Computed values

compound  space group  functional  result
Ti₂FeAl₃  P6₃/mmc  PBEsol  a-axis lattice constant 5.040 Å; c lattice constant 7.910 Å
MgZnSiO4  Imma  SevenNet-0 (machine-learned potential)  cell volume per atom 10.1 A^3/atom